[TASK on r2SCAN+rVV10 geometries] 2H-WSe₂:F (P63/mmc, 6.25% Se-site substitution, [F] = 2.0×10²¹ cm⁻³), bulk layered crystal, periodic neutral dopants, undoped r2SCAN+rVV10 lattice, site symmetry m, no SOC (remark: not checked against measurements; another form is close in energy, and other methods may prefer it): F-projected weight of the conduction-band edge = 1.5 %, exchange splitting of the conduction band minimum (minority minus majority spin) = -0.046 eV